| formula | symmetry | system | method | result |
|---|---|---|---|---|
| β-Si3N4 | P63/m | Pt on Si's site, charge -4, Pt relaxed off the site | r2SCAN | distance from Pt to N (the 3rd nearest N among the neighbors of Pt and of its starting site) 2.31 Å; stretching force constant between Pt and N (the 3rd nearest N among the neighbors of Pt and of its starting site) 3.4 eV/Å²; distance from Pt to Si (the 2nd nearest Si among the neighbors of Pt and of its starting site) 2.38 Å; stretching force constant between Pt and Si (the 2nd nearest Si among the neighbors of Pt and of its starting site) 5.9 eV/Å²; distance from Pt to N (the 4th nearest N among the neighbors of Pt and of its starting site) 2.49 Å; stretching force constant between Pt and N (the 4th nearest N among the neighbors of Pt and of its starting site) 0.5 eV/Å² |
| wurtzite AlN | P63mc | Pt_Al, charge state -3, Pt relaxed off-center | HSE06 | distance from Pt to N (the nearest N among the neighbors of Pt and of its starting site) 2.09 Å; stretching force constant between Pt and N (the nearest N among the neighbors of Pt and of its starting site) 11.1 eV/Å²; distance from Pt to N (the 2nd nearest N among the neighbors of Pt and of its starting site) 2.14 Å; stretching force constant between Pt and N (the 2nd nearest N among the neighbors of Pt and of its starting site) 8.2 eV/Å²; distance from Pt to Al (the nearest Al among the neighbors of Pt and of its starting site) 2.46 Å; stretching force constant between Pt and Al (the nearest Al among the neighbors of Pt and of its starting site) 4.8 eV/Å² |
| wurtzite GaN | P63mc | Pt on Ga's site, neutral, 3 unpaired electrons | HSE06 | distance from Pt to N (the 4 nearest N) 2.09 Å; stretching force constant between Pt and N (the 4 nearest N) 6.9 eV/Å² |